With DFT-PBEsol, we obtain for Sc5Ga3 (space group P63/mcm) (on the lattice of Sc5Pb3) a DOS within ~0.4 eV of EF of 1.210 states/eV per atom.
With HSE12s, we obtain for CoIn2 (space group Fddd) a DOS within ~0.4 eV of EF of 0.448 states/eV per atom.
With v2-sregTM, we obtain for LaCuNb2O7Br (space group P4/mmm) a DOS within ~0.4 eV of EF of 0.186 states/eV per atom.
Calculations on Nb7Ir (space group R-3m) with DFT-HSE06 yield a DOS within ~0.4 eV of EF of 0.680 states/eV per atom.